DFT results

Compound & Space group & System & Theory & Result \\
\hline
GaNSc$_2$Y & P4/mmm & neutral B in an interstitial position (B$_\text{i}$), 30-atom host supercell & rMS-RPBEl & N(E) within ~0.4 eV of E$_F$ 0.420 states/eV per atom \\
(11$\bar{2}$0) Ag$_2$AlCu$_4$ surface & R3m & 4.1 Å thick layer & DFT (r2SCAN) & surface energy per unit area 1.34 J m⁻² \\
Pt$_4$Ta & I4/m & - & PET-MAD-S 1.6 (machine-learned potential) & Hill shear modulus 89.01 GPa; polycrystalline Young's modulus (Hill) 234.1 GPa; C11 311.0 GPa; C12 143.8 GPa; C13 173.1 GPa; C33 295.3 GPa \\
Fe$_2$GeO$_5$ & Cmcm & - & DFT (r2SCAN) & largest single-site spin moment (m$_{max}$) 3.998 μB \\